Simulation summary

Formula  Case  Functional  Remark  Result
the aqueous cleavage of the Si-N bond of Si(NH2)2F-NHSiH3 (a cluster model of silicon nitride) by HF with H3O⁺  3 further explicit waters, etchant at 1 mol/L, its parts already together, associative path  ωB97M-V/SMD//B3LYP-D4  this method missed its lab check  relative electronic energy of the pre-reactive complex (separated reactants set to zero) -78.7 kJ mol⁻¹; E_elec rel. to isolated reactants (TS1, Si-F formation, 3 × H transfer) -69.4 kJ mol⁻¹; electronic energy of INT1 (adduct) relative to the isolated reactants -176.5 kJ mol⁻¹; electronic energy change from the separated reactants to the second transition state, in which a new Si–O bond is formed -163.4 kJ mol⁻¹; electronic energy change on forming the second intermediate (an adduct) from the isolated reactants -199.6 kJ mol⁻¹; E_elec(TS3, H transfer) − ΣE_elec(isolated reactants) -188.4 kJ mol⁻¹
HF2⁻ attack on a Sc(OH)2(H2O)-NHSc(OH)2(H2O) cluster representing ScN with Sc–N bond rupture in aqueous medium  with 3 extra explicit water molecules and 1 M etchant, route where the new group first attaches to the metal  ωB97M-V/SMD//B3LYP-D4  this method missed its lab check; includes the metal's uptake of water; the metal may hold too few waters; forms with a further bridge, which can be much lower, were left out  relative electronic energy of the pre-reactive complex (separated reactants set to zero) -176.6 kJ mol⁻¹; TS1 electronic energy relative to the free reactants (Sc-F bond forms) -159.1 kJ mol⁻¹; electronic energy of the first intermediate (bond intact, new non-water ligand on the metal) relative to the separated reactants -210.0 kJ mol⁻¹; electronic energy change from the separated reactants to the second transition state, in which a new Sc–F bond is formed -164.7 kJ mol⁻¹; IM2 electronic energy vs. isolated reactants (non-water ligand added to metal, target bond unbroken) -238.4 kJ mol⁻¹; third-transition-state electronic energy ΔE measured from the isolated reactants (Sc–N bond scission accompanied by H transfer) -181.9 kJ mol⁻¹
aqueous cleavage of the Si-N bond of Si(NH2)2F-NHSiH3 (a cluster model of silicon nitride) by H2O2 (keeping its O-O bond)  extra explicit waters: 3, etchant: 1 M, mechanism: associative  ωB97M-V/SMD//B3LYP-D4  this method missed its lab check  relative electronic energy of the pre-reactive complex (separated reactants set to zero) -39.5 kJ mol⁻¹; TS1 electronic energy relative to the free reactants (Si-O bond forms) -20.7 kJ mol⁻¹; electronic energy of INT1 (adduct) relative to the isolated reactants -37.4 kJ mol⁻¹; electronic energy change on forming the second intermediate (an adduct) from the isolated reactants -17.5 kJ mol⁻¹; ΔEel for separated reactants → TS3 (2 H transferred) -16.0 kJ mol⁻¹; electronic energy change from the isolated reactants to intermediate 3 (adduct) -95.9 kJ mol⁻¹
OH⁻ attack on a GaCl2(H2O)-NH2 cluster representing GaN with Ga–N bond rupture in aqueous medium  hydrolysis reaction, 3 additional explicit waters, etchant concentration 1 mol/L  ωB97M-V/SMD//B3LYP-D4  this method missed its lab check; includes the metal's uptake of water; the metal may hold too few waters  relative electronic energy of the pre-reactive complex (separated reactants set to zero) -103.9 kJ mol⁻¹; transition-state electronic energy for Ga–N bond cleavage relative to separated reactants -73.9 kJ mol⁻¹; E_elec(PC) rel. to isolated reactants -86.4 kJ mol⁻¹
the aqueous cleavage of the Si-O bond of Si(OSiH3)2(OCH3)-OSiH3 (a cluster model of SiO2) by water (helped by H3PO4)  3 further explicit waters, etchant at 1 mol/L, associative path  ωB97M-V/SMD//B3LYP-D4  this method missed its lab check  relative electronic energy of the pre-reactive complex (separated reactants set to zero) -40.2 kJ mol⁻¹; TS1 electronic energy relative to the free reactants (Si-O bond forms) -3.0 kJ mol⁻¹; electronic energy of INT1 (adduct) relative to the isolated reactants -8.6 kJ mol⁻¹; electronic energy of TS2 (H transfer) relative to the separated reactants 25.8 kJ mol⁻¹; electronic energy change on forming the second intermediate (an adduct) from the isolated reactants 20.4 kJ mol⁻¹; E_elec(TS3, H transfer) − ΣE_elec(isolated reactants) 23.5 kJ mol⁻¹
HF2⁻ attack on a Ge(SiH3)(OH)2-SiH3 cluster representing SiGe with Ge–Si bond rupture in aqueous medium  explicit solvation by 4 extra waters, 1 molar etchant, direct channel, not via an adduct  ωB97M-V/SMD//B3LYP-D4  this method missed its lab check  relative electronic energy of the pre-reactive complex (separated reactants set to zero) -56.2 kJ mol⁻¹; electronic energy of the first transition state relative to the separated reactants (Ge-F forms and Ge-Si breaks) 78.2 kJ/mol; intermediate's electronic energy (after bond scission and attachment of a new group to the center) referenced to the reactants at infinite separation 68.1 kJ mol⁻¹; electronic energy ΔE of the second TS (transfer of 2 H) measured from the separated reactants 81.8 kJ mol⁻¹; E_elec(PC) rel. to isolated reactants -85.0 kJ mol⁻¹
aqueous cleavage of the Si-O bond of Si(OH)3-OAl(OH)3⁻ (a cluster model of a silicate of Al) by HF with H3O⁺  3 more waters included explicitly, 1 mol dm⁻³ etchant with its components already associated, proceeds associatively  ωB97M-V/SMD//B3LYP-D4  this method missed its lab check; includes the metal's uptake of water; the metal may hold too few waters; forms with a further bridge, which can be much lower, were left out  relative electronic energy of the pre-reactive complex (separated reactants set to zero) -118.1 kJ mol⁻¹; TS1 electronic energy relative to the free reactants (Si-F bond forms) -82.7 kJ mol⁻¹; electronic energy of INT1 (adduct) relative to the isolated reactants -89.3 kJ mol⁻¹; electronic energy ΔE of the second TS (transfer of 2 H) measured from the separated reactants -85.0 kJ mol⁻¹; electronic energy change on forming the second intermediate (an adduct) from the isolated reactants -116.1 kJ mol⁻¹; E_elec(TS3, H transfer) − ΣE_elec(isolated reactants) -67.1 kJ mol⁻¹
cleavage of the Si–O bond in Si(CH3)2F-OSiH3, a molecular model of low-k organosilicate glass, by aqueous HF  extra explicit waters: 3, etchant: 1 M, mechanism: associative  ωB97M-V/SMD//B3LYP-D4  this method missed its lab check  relative electronic energy of the pre-reactive complex (separated reactants set to zero) -21.0 kJ mol⁻¹; E_elec rel. to isolated reactants (TS1, Si-F formation, 2 × H transfer) 8.7 kJ mol⁻¹; Eel(adduct intermediate) − Eel(separated reactants) 2.9 kJ mol⁻¹; electronic energy of TS2 (Si-O bond cleavage and H transfer) relative to the separated reactants 17.6 kJ mol⁻¹; E_elec(PC) rel. to isolated reactants -29.8 kJ mol⁻¹
aqueous oxidation of the Ge-H bond of GeH(GeH3)2-H (a cluster model of germanium) by H2O2 with NH3  concerted oxidation pathway, 3 extra explicit waters, 1 mol L⁻¹ pre-associated etchant  ωB97M-V/SMD//B3LYP-D4  this method missed its lab check  relative electronic energy of the pre-reactive complex (separated reactants set to zero) -30.9 kJ mol⁻¹; E_elec(PC) rel. to isolated reactants -392.1 kJ mol⁻¹
H3PO4-assisted hydrolysis of the Si–N bond in the SiCN cluster model Si(CH3)3-NHSiH3 in aqueous solution  explicit solvation by 3 extra waters, 1 molar etchant, direct channel, not via an adduct  ωB97M-V/SMD//B3LYP-D4  this method missed its lab check  relative electronic energy of the pre-reactive complex (separated reactants set to zero) -53.1 kJ mol⁻¹; electronic energy of the transition state relative to the separated reactants (Si-O forms, Si-N breaks and H transfer) -11.1 kJ/mol; E_elec(PC) rel. to isolated reactants -89.1 kJ mol⁻¹
aqueous Ge–Ge hydrolysis of the germanium model cluster Ge(GeH3)F2–GeH3  adduct-free direct route in pure H₂O, 3 explicit waters in addition to the reactants  ωB97M-V/SMD//B3LYP-D4  this method missed its lab check  relative electronic energy of the pre-reactive complex (separated reactants set to zero) -26.7 kJ mol⁻¹; electronic energy of the first transition state relative to the separated reactants (Ge-O forms, Ge-Ge breaks and H transfer) 98.9 kJ/mol; intermediate's electronic energy (after bond scission and attachment of a new group to the center) referenced to the reactants at infinite separation 92.6 kJ mol⁻¹; electronic energy of TS2 (H transfer) relative to the separated reactants 94.0 kJ mol⁻¹; E_elec(PC) rel. to isolated reactants -33.6 kJ mol⁻¹
aqueous cleavage of the Si-N bond of Si(NH2)3-N(SiH3)2 (a cluster model of silicon nitride) by water (helped by NH4⁺)  extra explicit waters: 3, etchant: 1 M, mechanism: associative  ωB97M-V/SMD//B3LYP-D4  this method missed its lab check  relative electronic energy of the pre-reactive complex (separated reactants set to zero) -47.7 kJ mol⁻¹; electronic energy of TS1 (Si–O bond formation and H transfer) relative to the separated reactants -20.1 kJ mol⁻¹; electronic energy of INT1 (adduct) relative to the isolated reactants -77.0 kJ mol⁻¹; electronic energy of TS2 (H transfer) relative to the separated reactants -59.9 kJ mol⁻¹; electronic energy change on forming the second intermediate (an adduct) from the isolated reactants -102.5 kJ mol⁻¹; TS3 electronic energy referenced to the free reactants (Si-O bond-forming step) -60.2 kJ mol⁻¹
the aqueous oxidation of the Ge-Si bond of Ge(SiH3)(OH)2-SiH3 (a cluster model of SiGe) by HO2⁻  6 further explicit waters, etchant at 1 mol/L, multistep oxidation  ωB97M-V/SMD//B3LYP-D4  this method missed its lab check  relative electronic energy of the pre-reactive complex (separated reactants set to zero) -56.0 kJ mol⁻¹; TS1 electronic energy relative to the free reactants (Si-O bond forms) -49.7 kJ mol⁻¹; electronic energy of the intermediate relative to the separated reactants (with the bond whole) -60.4 kJ/mol; electronic energy of the second transition state relative to the separated reactants (Ge-O forms, Ge-Si breaks, O-O breaks and H transfer) -47.7 kJ/mol; E_elec(PC) rel. to isolated reactants -522.9 kJ mol⁻¹
Si–Si bond cleavage in the silicon cluster model SiH2(SiH3)-SiH3 by HF with HCl in aqueous solution  extra explicit H2O: 3, etchant: 1 mol/L, preassociated, pathway: direct, no adduct  ωB97M-V/SMD//B3LYP-D4  this method missed its lab check; a structure keeps a stray imaginary mode  relative electronic energy of the pre-reactive complex (separated reactants set to zero) -22.5 kJ mol⁻¹
H2PO4⁻ attack on a Si(OSiH3)2F-OSiH3 cluster representing SiO2 with Si–O bond rupture in aqueous medium  extra explicit waters: 3, etchant: 1 M, mechanism: associative  ωB97M-V/SMD//B3LYP-D4  this method missed its lab check  relative electronic energy of the pre-reactive complex (separated reactants set to zero) -38.4 kJ mol⁻¹; TS1 electronic energy relative to the free reactants (Si-O bond forms) -42.9 kJ mol⁻¹; Eel(adduct intermediate) − Eel(separated reactants) -56.8 kJ mol⁻¹; electronic energy of TS2 (Si-O bond cleavage and H transfer) relative to the separated reactants -19.9 kJ mol⁻¹; E_elec(PC) rel. to isolated reactants -37.7 kJ mol⁻¹
aqueous cleavage of the Si-C bond of SiF-CH2 at a corner of the cage Si4(CH2)6, whose other corners bear H (a cluster model of SiC) by F⁻  extra explicit waters: 3, etchant: 1 M, mechanism: associative  ωB97M-V/SMD//B3LYP-D4  this method missed its lab check  relative electronic energy of the pre-reactive complex (separated reactants set to zero) -26.3 kJ mol⁻¹; TS1 electronic energy relative to the free reactants (Si-F bond forms) 26.3 kJ mol⁻¹; Eel(adduct intermediate) − Eel(separated reactants) 21.5 kJ mol⁻¹; electronic energy of TS2 (Si–C bond cleavage and 2 H transfers) relative to separated reactants 111.5 kJ mol⁻¹; E_elec(PC) rel. to isolated reactants -102.1 kJ mol⁻¹
aqueous-phase Ge–O bond scission by HF + H3O⁺ in the GeO2 model cluster Ge(OH)F2-OGe(OH)3  3 more waters included explicitly, 1 mol dm⁻³ etchant with its components already associated, proceeds associatively  ωB97M-V/SMD//B3LYP-D4  this method missed its lab check  relative electronic energy of the pre-reactive complex (separated reactants set to zero) -50.7 kJ mol⁻¹; electronic energy of TS1 (Ge–F bond formation and H transfer) relative to the separated reactants -50.9 kJ mol⁻¹; electronic energy of INT1 (adduct) relative to the isolated reactants -97.9 kJ mol⁻¹; electronic energy change from the separated reactants to the second transition state, in which a new Ge–O bond is formed -64.3 kJ mol⁻¹; electronic energy change on forming the second intermediate (an adduct) from the isolated reactants -98.7 kJ mol⁻¹; E_elec(TS3, H transfer) − ΣE_elec(isolated reactants) -96.3 kJ mol⁻¹
aqueous reaction of HF2⁻ and NH4⁺ with Si(NHSiH3)3-NH2 (a model cluster for Si3N4) that breaks the Si–N bond  3 more waters included explicitly, 1 mol dm⁻³ etchant with its components already associated, proceeds associatively  ωB97M-V/SMD//B3LYP-D4  this method missed its lab check  relative electronic energy of the pre-reactive complex (separated reactants set to zero) -63.4 kJ mol⁻¹; TS1 electronic energy relative to the free reactants (Si-F bond forms) -51.3 kJ mol⁻¹; Eel(adduct intermediate) − Eel(separated reactants) -116.1 kJ mol⁻¹; ΔE_elec of the Si–N bond-breaking transition state TS2 vs. separated reactants -80.1 kJ mol⁻¹; E_elec(PC) rel. to isolated reactants -94.6 kJ mol⁻¹
the aqueous cleavage of the Ge-H bond of GeH2(SiH3)-H (a cluster model of SiGe) by F⁻  3 further explicit waters, etchant at 1 mol/L, direct path with no adduct  ωB97M-V/SMD//B3LYP-D4  this method missed its lab check  relative electronic energy of the pre-reactive complex (separated reactants set to zero) -19.1 kJ mol⁻¹; electronic energy of the transition state relative to the separated reactants (Ge-F forms, Ge-H breaks and H transfer) 121.0 kJ/mol; E_elec(PC) rel. to isolated reactants 15.3 kJ mol⁻¹
the aqueous cleavage of the Si-Si bond of Si(SiH3)F2-SiH3 (a cluster model of silicon) by water (helped by HF)  3 further explicit waters, etchant at 1 mol/L, associative path  ωB97M-V/SMD//B3LYP-D4  this method missed its lab check  relative electronic energy of the pre-reactive complex (separated reactants set to zero) -30.9 kJ mol⁻¹; electronic energy of TS1 (Si–O bond formation and H transfer) relative to the separated reactants 2.1 kJ mol⁻¹; electronic energy of INT1 (adduct) relative to the isolated reactants -26.7 kJ mol⁻¹; electronic energy at the second saddle point (breaking Si···Si bond) with the separated reactants taken as zero 37.8 kJ mol⁻¹; E_elec rel. to isolated reactants (2nd intermediate, bond broken, new group on centre) 34.2 kJ mol⁻¹; ΔEel for separated reactants → TS3 (4 H transferred) 43.7 kJ mol⁻¹
the aqueous cleavage of the Si-N bond of SiF2-NH in the ring SiF2NH(SiH2NH)2 (a cluster model of silicon nitride) by HF2⁻  3 further explicit waters, etchant at 1 mol/L, associative path  ωB97M-V/SMD//B3LYP-D4  this method missed its lab check  relative electronic energy of the pre-reactive complex (separated reactants set to zero) -32.6 kJ mol⁻¹; electronic energy of TS1 (Si–F bond formation and H transfer) relative to the separated reactants -27.6 kJ mol⁻¹; electronic energy of INT1 (adduct) relative to the isolated reactants -58.7 kJ mol⁻¹; electronic energy of the second transition state relative to the separated reactants (Si-O forms and H transfer) -14.4 kJ/mol; electronic energy change on forming the second intermediate (an adduct) from the isolated reactants -82.5 kJ mol⁻¹; third-transition-state electronic energy ΔE measured from the isolated reactants (Si–N bond scission accompanied by H transfer) -73.7 kJ mol⁻¹
the aqueous cleavage of the Si-Si bond of SiH2(OH)-Si(SiH3)3 (a cluster model of silicon) by HF  3 further explicit waters, etchant at 1 mol/L, associative path  ωB97M-V/SMD//B3LYP-D4  this method missed its lab check  relative electronic energy of the pre-reactive complex (separated reactants set to zero) -36.8 kJ mol⁻¹; E_elec rel. to isolated reactants (TS1, Si-F formation, 2 × H transfer) -10.3 kJ mol⁻¹; electronic energy of INT1 (adduct) relative to the isolated reactants -18.1 kJ mol⁻¹; E_elec rel. to isolated reactants (2nd intermediate, bond broken, new group on centre) -21.2 kJ mol⁻¹; E_elec(TS3, H transfer) − ΣE_elec(isolated reactants) -16.0 kJ mol⁻¹; E_elec(PC) rel. to isolated reactants -135.9 kJ mol⁻¹
aqueous cleavage of the B-N bond of B(OH)2-NHB(NH2)2 (a cluster model of boron nitride) by HF  extra explicit waters: 3, etchant: 1 M, mechanism: associative  ωB97M-V/SMD//B3LYP-D4  this method missed its lab check  relative electronic energy of the pre-reactive complex (separated reactants set to zero) -54.8 kJ mol⁻¹; TS1 electronic energy relative to the free reactants (B-F bond forms) -5.2 kJ mol⁻¹; Eel(adduct intermediate) − Eel(separated reactants) -78.0 kJ mol⁻¹; ΔE_elec of the B–N bond-breaking transition state TS2 vs. separated reactants -53.9 kJ mol⁻¹; E_elec(PC) rel. to isolated reactants -82.0 kJ mol⁻¹
cleavage of the Ti-N bond by aqueous F⁻ in the TiF3-NH2 cluster model of an oxidized Ti nitride surface  with 3 extra explicit water molecules and 1 M etchant, route where the new group first attaches to the metal  ωB97M-V/SMD//B3LYP-D4  this method missed its lab check; includes the metal's uptake of water; the metal may hold too few waters  relative electronic energy of the pre-reactive complex (separated reactants set to zero) -166.5 kJ mol⁻¹; TS1 electronic energy relative to the free reactants (Ti-F bond forms) -137.3 kJ mol⁻¹; electronic energy of the intermediate (bond intact, new non-water ligand on the metal) relative to separated reactants -207.1 kJ mol⁻¹; ΔE_elec of the Ti–N bond-breaking transition state TS2 vs. separated reactants -154.3 kJ mol⁻¹; E_elec(PC) rel. to isolated reactants -208.5 kJ mol⁻¹